Rhenium at the antimony position in antimonselite (Sb2Se3) (Wyckoff 4c, CN = 5 (Se), d_avg = 2.84 Å) was studied in HSE (remark: this charge state isn't settled), where its shortest Re–Se separation, defect charge +4 equals 2.23 angstrom, its off-center distance of the Re dopant, charge state +4 equals 0.76 angstrom, its shortest Re–Se separation, defect charge +3 equals 2.23 angstrom, its off-center distance of the Re dopant, charge state +3 equals 0.83 angstrom, its shortest Re–Se separation, defect charge +1 equals 2.37 angstrom and its off-center distance of the Re dopant, charge state +1 equals 0.42 angstrom.